Simulation summary

Crystal	Space group	Case	Theory	Remark	Log10 of the vacancies per host atom needed to trap half of the P (100 °C)	Log10 of the vacancies per host atom needed to trap half of the P (400 °C)	Log10 of the vacancies per host atom needed to trap half of the P (800 °C)
Al₂Cu	I4/mcm	P at a vacancy trap on the Cu sublattice	DFT (r2SCAN)	not checked against measurements	-17.3	-9.8	-6.3